Calculated properties

compound & space group & system & theory & remark & reciprocal of the direction-averaged inverse hole effective mass [mₑ] \\
\hline
cadmium chloride & R$\bar{3}$m & 2D form, 5 monolayers & rev-vdW-DF2 & doubtful & 4.685 \\